DFT results

Compound; Case; Theory; Remark; Result
reaction Ru(C6H6)* → Ru(cyclo[CCHCHCHCHCH])* + H* on Al/Ru-terminated RuAl(110); -; rev-vdW-DF2; -; "length of the breaking C-H bond in the transition state 1.62 angstrom; magnitude of the TS imaginary frequency with the slab atoms held fixed 762 cm^-1; Q_ads^TS (Bader, net) -1.05 e; E_ZPE(TS) − E_ZPE(IS) -0.25 eV"
HCOOH(a) → COOH(a) + H(a) on Ru(0001) precovered with 1.3 2,4-dimethylpentadienyl/nm²; 1.59 nm² cell, dmpd: 2,4-dimethylpentadienyl; rev-vdW-DF2; the saddle has no imaginary mode on a rigid slab; "length of the breaking C-H bond in the transition state 1.17 angstrom; Q_ads^TS (Bader, net) -0.53 e; E_ZPE(TS) − E_ZPE(IS) -0.07 eV"
the reaction Ti(CH3)2Cp2* → Ti(cyclo[CCHCHCHCH])(CH3)2(Cp)* + H* on Si-terminated C54-TiSi2(111) precovered with 8.8 Si per nm²; 1.82 nm² cell; rev-vdW-DF2; the search may have missed a lower arrangement of the layer; "length of the breaking C-H bond in the transition state 1.15 angstrom; magnitude of the TS imaginary frequency with the slab atoms held fixed 96 cm^-1; Q_ads^TS (Bader, net) -0.09 e; E_ZPE(TS) − E_ZPE(IS) -0.09 eV"
reaction NiCp(NO)* → Ni(cyclo[CCHCHCHCH])(NO)* + H* on Ni-terminated δ-Ni2Si(100) (axes b < a < c) precovered with 22.9 Ni per nm²; slab area 1.05 × 10⁻¹⁴ cm² per cell; rev-vdW-DF2; the program warned about an electronic state; "length of the breaking C-H bond in the transition state 1.84 angstrom; magnitude of the TS imaginary frequency with the slab atoms held fixed 602 cm^-1; Q_ads^TS (Bader, net) -1.14 e; E_ZPE(TS) − E_ZPE(IS) -0.21 eV"
reaction Ir(EtCp)(chd)* + O* → Ir(cyclo[C(CHCH3)CHCHCHCH])(chd)* + OH* on Ir(111) precovered with 5.0 O per nm²; 1.61 nm² cell, chd: 1,3-cyclohexadiene; rev-vdW-DF2; -; "length of the breaking C-H bond in the transition state 1.43 angstrom; r(H···O) of the newly forming bond in the transition structure 1.17 angstrom; magnitude of the TS imaginary frequency with the slab atoms held fixed 1148 cm^-1; Q_ads^TS (Bader, net) -0.08 e; E_ZPE(TS) − E_ZPE(IS) -0.19 eV"
*Rh(CH2CHCH2)(CO)2 → *Rh(CH2CHCH)(CO)2 + *H on NH*-precovered Rh(211), 7.5 NH* nm⁻²; slab area 1.07 × 10⁻¹⁴ cm² per cell; rev-vdW-DF2; the layer rearranges into a higher form than its reference, and a lower one may exist; "length of the breaking C-H bond in the transition state 1.67 angstrom; magnitude of the TS imaginary frequency with the slab atoms held fixed 575 cm^-1; Q_ads^TS (Bader, net) -0.57 e; E_ZPE(TS) − E_ZPE(IS) -0.12 eV"